Calculations on Y$_{6}$AgTe$_{5}$ (#12) with r2SCAN+rVV10 yield an absorption cross section per particle volume (C$_{abs}$/V) for a small sphere immersed in water, 400 to 700 nm of 21 μm²/μm³ and an absorption cross section per particle volume (C$_{abs}$/V) for a small sphere immersed in water, 700 to 1350 nm of 11 μm²/μm³.
With r2SCAN, we obtain for Pd$_{2}$BiSb (#57) an absorption cross section per particle volume (C$_{abs}$/V) for a small sphere immersed in water, 400 to 700 nm of 21 μm²/μm³ and an absorption cross section per particle volume (C$_{abs}$/V) for a small sphere immersed in water, 700 to 1350 nm of 2.9 μm²/μm³.
With r2SCAN, we obtain for CaAg$_{4}$Zn (#51) an absorption cross section per particle volume (C$_{abs}$/V) for a small sphere immersed in water, 400 to 700 nm of 29 μm²/μm³ and an absorption cross section per particle volume (C$_{abs}$/V) for a small sphere immersed in water, 700 to 1350 nm of 2.2 μm²/μm³.
With r2SCAN, we obtain for Ti4Ta2WMo2 (P-1) an absorption cross section per particle volume (C$_{abs}$/V) for a small sphere immersed in water, 400 to 700 nm of 13 μm²/μm³ and an absorption cross section per particle volume (C$_{abs}$/V) for a small sphere immersed in water, 700 to 1350 nm of 3.9 μm²/μm³.
With r2SCAN, we obtain for YZn$_{2}$Al$_{3}$ (#12) an absorption cross section per particle volume (C$_{abs}$/V) for a small sphere immersed in water, 400 to 700 nm of 9.0 μm²/μm³ and an absorption cross section per particle volume (C$_{abs}$/V) for a small sphere immersed in water, 700 to 1350 nm of 3.1 μm²/μm³.
With r2SCAN, we obtain for ScHf$_{5}$ (#8) an absorption cross section per particle volume (C$_{abs}$/V) for a small sphere immersed in water, 400 to 700 nm of 12 μm²/μm³ and an absorption cross section per particle volume (C$_{abs}$/V) for a small sphere immersed in water, 700 to 1350 nm of 5.2 μm²/μm³.
Calculations on ScVP (#129) with r2SCAN yield an absorption cross section per particle volume (C$_{abs}$/V) for a small sphere immersed in water, 400 to 700 nm of 15 μm²/μm³ and an absorption cross section per particle volume (C$_{abs}$/V) for a small sphere immersed in water, 700 to 1350 nm of 5.4 μm²/μm³.
Calculations on Mg$_{3}$NiIn$_{3}$Ge$_{2}$ (#189) with r2SCAN yield an absorption cross section per particle volume (C$_{abs}$/V) for a small sphere immersed in water, 400 to 700 nm of 10 μm²/μm³ and an absorption cross section per particle volume (C$_{abs}$/V) for a small sphere immersed in water, 700 to 1350 nm of 2.6 μm²/μm³.